Computed values

compound & symmetry & theory & remark & result \\
\hline
indium arsenide/Al$_{0.375}$Ga$_{0.625}$As$_{0.1875}$Sb$_{0.8125}$ heterojunction, coherently strained to (001)-oriented InP & - & HSE06 with spin–orbit coupling & - & electron barrier from the first layer into the second 1.14 eV; hole barrier from the first layer into the second -0.408 eV; theoretical first layer's gap 0.319 eV; theoretical second layer's gap 1.05 eV \\
anti-ThCr2Si2-type La$_{2}$BiO$_{2}$(101) on a cubic silicon(100) substrate & - & r2SCAN+rVV10 with HSE06 band edges & this method failed a lab check: a barrier's change between two metals on one substrate & electron barrier 0.767 eV; hole barrier 0.349 eV \\
NaPaN$_{2}$ & R$\bar{3}$m & r²SCAN & - & volume 15.5 Å³/atom \\
rhombohedral yttrium oxyfluoride (01$\bar{1}$2)/tetragonal bismuth oxyselenide (112) heterojunction, fit 4 & - & r2SCAN+rVV10 with HSE06 band edges & - & valence offset (film less substrate) -2.55 eV; conduction offset (film less substrate) 3.16 eV \\
hexagonal aluminum nitride (10$\bar{1}$0)/orthorhombic potassium peroxide (110) heterojunction & - & r2SCAN+rVV10 with HSE06 band edges & - & valence offset (film less substrate) -0.503 eV; conduction offset (film less substrate) 0.904 eV \\
fcc platinum(111) on tetragonal hafnium oxide (101) & - & r2SCAN+rVV10 & - & shortest distance across 2.12 Å; interface dipole 0.422 eV \\
cubic cesium tellurium chloride (100)/tetragonal strontium molybdate (001) heterojunction & - & r2SCAN+rVV10 with HSE06 band edges & - & valence offset (film less substrate) 1.54 eV; conduction offset (film less substrate) -0.451 eV \\
cubic potassium magnesium fluoride (100) on tetragonal lanthanum oxytelluride (102) & - & r2SCAN+rVV10 & - & work of separation 1.03 J/m²; shortest distance across 2.02 Å; interface dipole 0.0851 eV \\
cubic barium sulfide (100) on tetragonal Rb$_{2}$CaH$_{4}$(001) & - & r2SCAN+rVV10 & - & work of separation 0.584 J/m²; shortest distance across 2.93 Å; interface dipole 0.746 eV \\
Fm-3m KF(100) on P42/nmc HfO2(101), fit 4 & - & r2SCAN+rVV10 & - & work of separation 0.529 J/m²; shortest distance across 2.03 Å; interface dipole -1.74 eV \\
PtAlSbO$_{6}$ & P4$_{2}$nm & r²SCAN & - & density 7.77 g/cm³; energy above competing phases -13 meV/atom; cohesive energy 4.97 eV/atom \\
cubic xenon(110)/monoclinic LSO(10$\bar{1}$) heterojunction & - & r2SCAN+rVV10 with HSE06 band edges & - & valence offset (film less substrate) 0.0729 eV; conduction offset (film less substrate) 0.526 eV \\